{"formula": "Si/Rh(110)", "case": "1.6 Si atoms per nm², energetically preferred site", "xc": "rev-vdW-DF2", "remark": "this method missed its lab check on pure metals", "E_ads(Si) with μ_Si from bulk Si, negative if exothermic [eV]": -1.96}
{"formula": "amorphous indium gallium zinc oxide with an atomic ratio of In:Ga:Zn = 1:2:1", "case": "O atom (bonded to 2 Ga and 2 Zn; 3.65 Å from the defect) at an O vacancy with one H 3.9 Å away (charge -1; as H on metal; the missing O was bonded to 1 In, 2 Ga and 1 Zn; the metals nearest to the vacant site are Ga at 1.8 Å, In at 2.0 Å, In at 2.2 Å, Zn at 2.5 Å and In at 3.2 Å)", "xc": "r²SCAN", "remark": "not checked against measurements; a learned potential made the glass; the structure isn't a minimum in HSE06; metals trap two of the electrons, and in HSE06 such forms are almost never as stable as charge +1; without the cell's charged background, about 0.2 eV higher per unit of positive charge; with the core hole its sign may differ", "ΔE_B(O 1s, initial state) with respect to the pristine-film O average [eV]": 0.19, "initial-state ΔBE(O 1s) vs. the same atom without the defect [eV]": -0.32}
{"formula": "monoclinic ZrO2", "case": "As-on-Zr substitution, N↑ − N↓ equivalent to 0 μB at q = +1 and 1 μB at q = 0", "xc": "HISS", "remark": "one charge is never the lowest (negative U); one vibration describes it poorly; the carrier changes its orbital on the way; from an extrapolated curve; such barriers missed their lab check, and real ones can be far lower", "classical barrier for electron capture at charge state +1 (configuration-coordinate diagram) [eV]": 0.01}
{"formula": "monoclinic HfO2", "sg": "P21/c", "case": "Mg on Hf's site next to Ti on Hf's site, net spin 0 μB at charge 0 and 1 μB at charge -1, in a metastable form at charge -1", "xc": "HSE06", "remark": "one charge is never the lowest (negative U); the host also self-traps holes; such barriers missed their lab check, and real ones can be far lower", "classical hole capture barrier at charge -1 from the configuration coordinate diagram [eV]": 1.84, "hole capture barrier from Marcus theory (initial charge state -1) [eV]": 1.52}